Calculated properties

At the r²SCAN level, cubic ordered Ta0.75Nb0.25Rh3 (No. 229) shows a crystallographic density D_x of 13.40 g/cc, an average nearest-neighbor distance of 2.736 Å, a lattice constant a of 7.739 Å, an average distance d_avg from Ta to the 12 nearest atoms of 2.736 Å and an average distance d_avg from Nb to the 12 nearest atoms of 2.736 Å.

According to r²SCAN, monoclinic MnPd3Pt2 (No. 5) (remark: not the ground state) has a crystallographic density D_x of 14.11 g/cc, an average nearest-neighbor distance of 2.755 Å, a lattice constant a of 4.775 Å, a b of 8.326 Å, a cell length c of 4.794 Å and a lattice parameter β (conventional cell) of 109.3 degrees.

According to HSE, monoclinic Cs2PbCd2Se4 (No. 12) has a crystallographic density D_x of 5.550 g/cc, an average nearest-neighbor distance of 2.922 Å, a lattice constant a of 16.86 Å, a b of 4.462 Å, a cell length c of 8.509 Å and a lattice parameter β (conventional cell) of 108.7 degrees.

At the rev-vdW-DF2 level, monoclinic Ge2TeSSe2 (No. 4) shows a crystallographic density D_x of 4.553 g/cc, an average nearest-neighbor distance of 2.371 Å, a lattice constant a of 6.609 Å, a b of 7.929 Å, a cell length c of 6.777 Å and a lattice parameter β (conventional cell) of 108.1 degrees.

At the GGA-PBEsol level, MnAu5Ni6 (Pmm2) shows a crystallographic density D_x of 14.24 g/cc, an average nearest-neighbor distance of 2.543 Å, a lattice constant a of 2.737 Å, a b of 4.331 Å, a cell length c of 13.69 Å and an average distance d_avg from Au to the 12 nearest atoms of 2.727 Å.

At the GGA-PBEsol level, hexagonal Co4FeNi3 (No. 187) shows a crystallographic density D_x of 9.312 g/cc, an average nearest-neighbor distance of 2.440 Å, a lattice constant a of 4.910 Å, a cell length c of 3.994 Å, an average distance d_avg from Ni to the 12 nearest atoms of 2.451 Å and an average distance d_avg from Fe to the 12 nearest atoms of 2.456 Å.

At the r2SCAN+D3(BJ) level, monoclinic Nb2PdS6 (No. 12) shows a crystallographic density D_x of 4.640 g/cc, an average nearest-neighbor distance of 2.399 Å, a lattice constant a of 11.80 Å, a b of 3.276 Å, a cell length c of 9.941 Å and a lattice parameter β (conventional cell) of 115.5 degrees.

According to r²SCAN, BaTaNb3O6 (I4/mmm) has a crystallographic density D_x of 7.994 g/cc, an average nearest-neighbor distance of 2.157 Å, a lattice constant a of 5.920 Å, a cell length c of 16.43 Å, an average distance d_avg from Nb to the 4 nearest atoms of 2.108 Å and an average distance d_avg from Ta to the 4 nearest atoms of 2.080 Å.

At the r2SCAN+D3(BJ) level, monoclinic Ta2MoWS3Se5 (No. 8) shows a crystallographic density D_x of 7.689 g/cc, an average nearest-neighbor distance of 2.480 Å, a lattice constant a of 26.04 Å, a b of 3.329 Å, a cell length c of 5.778 Å and a lattice parameter β (conventional cell) of 102.4 degrees.

At the r²SCAN level, orthorhombic La2Cu5Au (No. 38) shows a crystallographic density D_x of 8.410 g/cc, an average nearest-neighbor distance of 2.641 Å, a lattice constant a of 4.325 Å, a b of 6.361 Å, a cell length c of 11.37 Å and an average distance d_avg from Au to the 12 nearest atoms of 3.016 Å.

At the GGA-PBEsol level, orthorhombic IrNi5PtAg (No. 24) shows a crystallographic density D_x of 13.34 g/cc, an average nearest-neighbor distance of 2.524 Å, a lattice constant a of 5.155 Å, a b of 5.157 Å, a cell length c of 14.77 Å and an average distance d_avg from Ni to the 12 nearest atoms of 2.588 Å.

At the rVV10 level, triclinic Cr3CoTe4Br4 (No. 1) shows a crystallographic density D_x of 5.541 g/cc, an average nearest-neighbor distance of 2.615 Å, a lattice constant a of 7.169 Å, a b of 7.385 Å, a cell length c of 7.528 Å and an average distance d_avg from Co to the 6 nearest atoms of 2.599 Å.

According to r²SCAN, Ga4Al3In3P4Sb6 (Cm) has a crystallographic density D_x of 4.778 g/cc, an average nearest-neighbor distance of 2.507 Å, a lattice constant a of 34.85 Å, a b of 4.247 Å, a cell length c of 7.338 Å and a lattice parameter β (conventional cell) of 94.08 degrees.

At the r²SCAN level, cubic AgAu3GeSb3 (No. 221) shows a crystallographic density D_x of 10.51 g/cc, an average nearest-neighbor distance of 2.821 Å, a lattice constant a of 5.642 Å, an average distance d_avg from Au to the 6 nearest atoms of 2.821 Å and an average distance d_avg from Ag to the 6 nearest atoms of 2.821 Å.

At the r²SCAN level, rhombohedral K2FeRuO6 (No. 160) shows a crystallographic density D_x of 4.053 g/cc, an average nearest-neighbor distance of 2.067 Å, a lattice constant a of 5.222 Å, a cell length c of 17.24 Å, an average distance d_avg from Ru to the 6 nearest atoms of 1.913 Å and an average distance d_avg from Fe to the 6 nearest atoms of 1.878 Å.

At the r²SCAN level, Mg3YScCo2 (C2/m) shows a crystallographic density D_x of 3.792 g/cc, an average nearest-neighbor distance of 2.668 Å, a lattice constant a of 7.258 Å, a b of 7.479 Å, a cell length c of 10.63 Å and a lattice parameter β (conventional cell) of 99.84 degrees.

At the r²SCAN level, orthorhombic ordered Sn0.5Ge2.5C (No. 25) shows a crystallographic density D_x of 6.167 g/cc, an average nearest-neighbor distance of 2.122 Å, a lattice constant a of 2.735 Å, a b of 8.902 Å, a cell length c of 5.595 Å and a mean nearest-neighbour distance of Ge of 2.218 Å.

At the r²SCAN level, cubic Ag6BiPSe8 (No. 216) shows a crystallographic density D_x of 5.866 g/cc, an average nearest-neighbor distance of 2.495 Å, a lattice constant a of 11.98 Å, an average distance d_avg from Bi to the 4 nearest atoms of 2.657 Å and an average distance d_avg from P to the 4 nearest atoms of 2.276 Å.

According to r²SCAN, monoclinic V6Pd3Ni2Ag (No. 12) has a crystallographic density D_x of 8.835 g/cc, an average nearest-neighbor distance of 2.560 Å, a lattice constant a of 9.423 Å, a b of 5.218 Å, a cell length c of 6.509 Å and a lattice parameter β (conventional cell) of 93.07 degrees.

At the r²SCAN level, InAl3P2Sb2 (C2) shows a crystallographic density D_x of 4.036 g/cc, an average nearest-neighbor distance of 2.478 Å, a lattice constant a of 13.10 Å, a b of 5.919 Å, a cell length c of 5.933 Å and a lattice parameter β (conventional cell) of 116.3 degrees.

According to r²SCAN, cubic Ni3AgAl4 (No. 229) has a crystallographic density D_x of 6.353 g/cc, an average nearest-neighbor distance of 2.553 Å, an average distance d_avg from Ni to the 8 nearest atoms of 2.553 Å and an average distance d_avg from Ag to the 8 nearest atoms of 2.553 Å.

According to HSE, monoclinic LuSc3C2F4 (No. 8) has a crystallographic density D_x of 5.072 g/cc, an average nearest-neighbor distance of 2.228 Å, a lattice constant a of 15.06 Å, a b of 3.337 Å, a cell length c of 5.777 Å and a lattice parameter β (conventional cell) of 112.4 degrees.

According to r²SCAN, MnCrGa (Fmm2) has a crystallographic density D_x of 8.301 g/cc, an average nearest-neighbor distance of 2.415 Å, an average distance d_avg from Mn to the 8 nearest atoms of 2.447 Å and an average distance d_avg from Cr to the 8 nearest atoms of 2.459 Å.

According to r²SCAN, monoclinic Sr5N2SeS (No. 8) has a crystallographic density D_x of 4.101 g/cc, an average nearest-neighbor distance of 2.661 Å, a lattice constant a of 14.11 Å, a b of 4.986 Å, a cell length c of 8.106 Å and a lattice parameter β (conventional cell) of 124.9 degrees.